Formula; Symmetry; Case; Method; Shortest Cr–As bond length, q = +1 [angstrom]; Cr displacement from the ideal lattice site, charge state +1 [angstrom]; Shortest Cr–As bond length, q = 0 [angstrom]; Cr displacement from the ideal lattice site, charge state 0 [angstrom]; Shortest Cr–As bond length, q = -1 [angstrom]; Cr displacement from the ideal lattice site, charge state -1 [angstrom]
CuAu-ordered GaAlAs₂; P4̄m2; Cr substituting for Al (Cr_Al), alloy with ordered site occupancies; HSE; 2.44; 0.04; 2.46; 0.09; 2.48; 0.02